DFT results

| compound | space group | system | theory | remark | electron band mass [m_e] |
|---|---|---|---|---|---|
| In2Ga4Te5Se | Cm | ultrathin sheet, 2 layers | rVV10 | - | 0.20 |
| CsMgTlCl6 | P312 | - | GGA-PBEsol | - | 0.99 |
| LiLuNiGe | F-43m | - | HLE16 | doubtful: the gap is so narrow that the bands may be inverted | 0.44 |
| ScInS3 | P21/m | - | HSEsol | - | 0.83 |
| Cs2NaScH6 | Fm-3m | - | GGA-PBEsol | - | 0.84 |
| CoAsO4 | Imma | - | r²SCAN | - | 1.14 |
| Cu2SnCl6 | R3 | ultrathin sheet, 1 layer | rVV10 | - | 0.35 |
| KAuS3 | C2/c | - | HISS | - | 0.74 |